Calculated properties

a (0001)-oriented Nb2 Ta5 surface (space group P6/mmm) was studied in r2SCAN, where its surface energy equals 2.50 J/m2.
Within r2SCAN+rVV10, the (012) surface of CTe2 (space group Cmce) is found to have a surface energy of 0.18 J/m2.
a (110)-oriented pyrite PtP2 surface was studied in r2SCAN, where its surface energy equals 1.98 J/m2.
a (010)-oriented I5 Nb3 Te3 Ti1 surface (space group Cm) was studied in r2SCAN+rVV10, where its surface energy equals 0.49 J/m2.
a (111)-oriented Cu3 Po4 Ta1 surface (space group P-43m) was studied in r2SCAN, where its surface energy equals 0.41 J/m2.
Within r2SCAN, a (321)-oriented Ba4 Pd6 Sb17 surface (space group I-43m) (remark: perhaps lowered by a distortion) is found to have a surface energy of 0.12 J/m2.
Within r2SCAN, a (212)-oriented Ga2 In1 Mg1 surface (space group P4/mmm) (remark: perhaps lowered by a distortion) is found to have a surface energy of 0.50 J/m2.
The (110) surface of RbSbS2 (space group C2/c) was studied in r2SCAN+rVV10, where its surface energy equals 0.23 J/m2.